Compound; System; Method; Remark; log10 of the reaction rate per free site (s⁻¹) from the gas at 1 Torr and 25 °C; log10 of the reaction rate per free site (s⁻¹) from the gas at 1 Torr and 250 °C; log10 of the reaction rate per free site (s⁻¹) from the gas at 1 Torr and 600 °C; log10 of the surface reaction rate constant in s⁻¹ at 25 °C, from the adsorbed state; log10 of the surface reaction rate constant in s⁻¹ at 250 °C, from the adsorbed state
Si(100) 2×1 with both atoms of every dimer bearing one Cl; "etch step (*Si)2(*SiCl)GeCl + HCl(g) → (*Si)2GeCl2 + *SiHCl (HCl breaking the Ge-Si dimer bond; Ge in place of the reacting Si atom), in-plane supercell area: 1.18 nm2"; transition-state theory on HSE06-D3(BJ)//r2SCAN+rVV10; "r2SCAN+rVV10 missed its lab check on barriers; a lower path may exist"; -27.8; -14.6; -7.4; -21.6; -7.3